Simulation summary

formula  space group  case  theory  result
FeCoNi2  Pmm2  under biaxial strain of -3% in the (001) plane, other dimensions fixed  GGA-PBE  density of states within about 0.2 eV of the Fermi level 0.694 states/eV per atom; spin polarisation near the Fermi level -48.15 %; largest spin moment on one atom 2.663 μB
wurtzite InN  -  (0001) plane strained biaxially by +1%  PET-OMat-S+D3(BJ) (machine-learned potential)  energy relative to the unstrained cell 2.319 meV/atom; mean in-plane stress, positive in tension 2.322 GPa
Ga2NSb  P3m1  -  GGA-PBE  density 5.739 g/cm³; mean distance to the nearest neighbour 2.176 Å; lattice constant a 3.712 Å; lattice constant c 6.671 Å; mean distance from the Sb site to its 4 nearest neighbours 2.651 Å
YTlBr4  Cmmm  +2.25% uniaxial deformation along [001]  HSE06@PBE  calculated smallest direct gap 4.041 eV
MgVPCl  P4/mmm  (001) plane strained biaxially by -0.75%  GGA-PBE  energy relative to the unstrained cell 0.897 meV/atom; mean in-plane stress, positive in tension -1.243 GPa
RhO2  P4_2/mnm  +2.25% uniaxial deformation along [110]  GGA-PBE  calculated band gap 0.00 eV
Na2Ni3SbO8  R-3m  -  GGA-PBEsol  volume 11.2 Å³ per atom
Cs2LiYF6  Fm-3m  -  r²SCAN  volume 17.1 Å³ per atom